Computed values

We ran DFT-PBEsol on the Fe-Co-Pt compound FeCoPt2 (P4/mmm) and found that its volume is 13.2 Å³ per atom.
When an isolated sheet of ordered Sb2S1.5Se1.5 (+1% biaxial strain in its plane) is calculated with SCAN, the hole mass (harmonic mean over directions) is 0.378 m_e.
When the Ag-Pd-Au-Sn compound AgPd3Au2Sn8 (Pm) is calculated with DFT-HSE06, the formation energy is -0.31 eV per atom.
When Mo4AgGeC2 (P-6m2) is calculated with DFT-PBEsol, the volume is 13.4 Å³ per atom.
We ran MACE-MPA-0 (machine-learned potential) on Ta4GaGeC2 (P-6m2) and found that its formation energy is -0.53 eV per atom.
We ran PBEsol+DMFT on the Fe-In compound Fe5In (Cmmm) and found that its calculated band gap is 0.00 eV.
When TiSn2S4Se2 (Cm) (on the lattice of ZrSn2S4Se2) is calculated with HSE06+D3, the calculated smallest direct gap is 1.525 eV.
When the potassium manganese sulfide K2MnS2 (Ibam) (-1.5% uniaxial strain along [100]) is calculated with DFT-PBEsol, the mean electron effective mass is 3.97 electron masses.
We ran GAM on the Ni-Au compound Ni7Au2 (P-31m) and found that its formation energy is 0.16 eV per atom.
When Ga4NP2As (P3m1) (at 7.5 GPa) is calculated with DFT-r2SCAN, the density of states within about 0.2 eV of the Fermi level is 0.044 states/eV per atom.
When Zr2MoGe6 (C222) is calculated with DFT-r2SCAN, the formation energy is -0.37 eV per atom.
We ran DFT-PBEsol on SrAu2Ga2 (P4/nmm) and found that its formation energy is -0.61 eV per atom.
When the barium bismuth hafnium oxide BaBi2HfO6 (R3) is calculated with DFT-r2SCAN (remark: doubtful: the cell is unstable against strain in DFT), the elastic constant C11 is 111.3 GPa, the elastic constant C12 is 138.4 GPa, the elastic constant C13 is 60.38 GPa, the elastic constant C33 is 101.6 GPa and the elastic constant C44 is 20.08 GPa.
When the Cr-Pt-Ga compound CrPt2Ga (P4/mmm) is calculated with DFT-PBEsol, the formation energy is -0.38 eV per atom.
We ran DFT-r2SCAN on the lead mercury telluride Pb4HgTe5 (C2/m) and found that its formation energy is -0.40 eV per atom.
When the Fe-Pt compound FePt3 (I4/mmm) (+1.5% biaxial strain in the (001) plane) is calculated with DFT-HSE06, the density of states within about 0.2 eV of the Fermi level is 0.571 states/eV per atom, the spin polarisation near the Fermi level is -39.23 % and the largest spin moment on one atom is 3.740 μB. In experiments on unstrained FePt3 (Cu3Au type, Pm-3m), the ordered moment is 3.3 μB (for Fe, 0 K, saturation moment).
We ran PET-MAD-S 1.6 (machine-learned potential) on stannite Cu2HgSiTe4 (I-42m) (-1% uniaxial strain along [100]) and found that its volume is 28.0 Å³ per atom.
When Nb2Ru (I4/mmm) is calculated with r2SCAN+rVV10, the formation energy is -0.20 eV per atom.
We ran rMS-RPBEl on ordered Ga0.5Al0.5Ni (Fm-3m) and found that its volume is 12.0 Å³ per atom.
When the cadmium tungsten nitride Cd3W2N6 (I4/mmm) is calculated with PET-MAD-S 1.6 (machine-learned potential), the formation energy is 0.02 eV per atom.
We ran DFT-PBEsol on BaNiO3-type barium titanium selenide (+2% uniaxial strain along [0001], other dimensions held) and found that its energy relative to the unstrained cell is 2.805 meV/atom and its uniaxial stress, positive in tension is 1.912 GPa.
When Cu4ZrSnS6 (Cm) is calculated with evGW0@r2SCAN, the calculated band gap is 0.53 eV.
We ran DFT-PBEsol on trisilver phosphate (P-43n) (+1.6% uniaxial strain along [001], other dimensions held) and found that its median energy of the optical transitions is 6.378 eV, its energy relative to the unstrained cell is 0.921 meV/atom and its uniaxial stress, positive in tension is 1.783 GPa.
We ran PBEsol+DMFT on MnPt7Si2 (I4/mmm) (-3% uniaxial strain along [001], other dimensions held) and found that its calculated band gap is 0.00 eV.
We ran DFT-HSE06 on Mo5Ir (Amm2) and found that its calculated band gap is 0.00 eV.
When MgHCl (P63/mmc) (+1.5% biaxial strain in the (11-20) plane) is calculated with DFT-r2SCAN, the hole mass (harmonic mean over directions) is 0.858 m_e, the energy relative to the unstrained cell is 1.337 meV/atom and the mean in-plane stress, positive in tension is 0.779 GPa.
When Cd3Zn5S6Te2 (P3m1) (-1.6% biaxial strain in the (0001) plane) is calculated with DFT-PBEsol, the energy relative to the unstrained cell is 4.269 meV/atom and the mean in-plane stress, positive in tension is -1.863 GPa.
We ran DFT (LDA) on Ge2MnTe4 (R-3m) and found that its calculated band gap is 0.00 eV.
When LaPS (Pnma) (+1.5% uniaxial strain along [100]) is calculated with r2SCANh, the calculated smallest direct gap is 1.328 eV.
When the strontium scandium hafnium oxide SrSc2HfO6 (R-3) is calculated with DFT-PBEsol, the bulk modulus is 140 GPa.
We ran DFT-PBEsol on LaAg5 (F-43m) and found that its bulk modulus is 96 GPa.
We ran r2SCAN+rVV10 on BiAs2InSe2Te4 (Pm) (+3% biaxial strain in the (001) plane, other dimensions held) and found that its energy relative to the unstrained cell is 13.87 meV/atom and its mean in-plane stress, positive in tension is 2.361 GPa.